Computed values

At the rev-vdW-DF2 level, V2Mo2SeTe7 [P3m1] (on the lattice of W2Mo2SeTe7) shows a mean density of states in a window of roughly ±0.4 eV centred on EF of 0.441 states/eV per atom, a spin polarization P close to the Fermi level of -4.26 % and a largest atomic spin magnetic moment of 0.840 Bohr magnetons.

According to DFT-PBEsol, Ni2CoAl3 [P4/mmm, no. 123] (constrained to the Pt2CoAl3 lattice) has a C33 of 100.1 GPa, a C44 of 78.40 GPa, a Poisson's ratio νH in the Hill approximation of 0.245, a vL (polycrystal) of 5.611 km s⁻¹, a vt (polycrystal) of 3.261 km s⁻¹ and a θD^el of 455.0 K.

At the HSE06+D3 level, sulfuryl chloride [Fdd2, no. 43] (pressure: 4 GPa) (remark: doubtful) shows a hole effective mass (harmonic mean over directions) of 4.252 m0.

At the DFT-r2SCAN level, AuCu2Al [P4/mmm, no. 123] shows a V/N of 13.7 Å³/atom.